Computed values

| Formula | System | Functional | Remark | Saddle-point energy relative to the isolated reactants [eV] | Inhibitor-induced shift in transition-state energy (inhibited minus uninhibited surface, each at its best site) [eV] |
|---|---|---|---|---|---|
| amorphous HfO2 with 6.7 OH per nm² | reaction O-H* + HfCp(NMe2)3 → O-Hf(C5H5)(NMe2)2* + HNMe2 (HfCp(NMe2)3 = (cyclopentadienyl)tris(dimethylamido)hafnium) at a full inhibitor layer of HCOOH (bound by HCOOH + OH* → CHO2* + H2O; 6.7 per nm²), less one molecule per cell,, 1.19 nm² cell | optB88-vdW//r²SCAN+rVV10 | not checked against measurements; a lower path may exist; a surface atom is drawn up, over an unknown barrier; one patch of a glass that a learned potential made; other bonds change too; the top may be a constrained point on the way into the layer | 0.90 | 2.63 |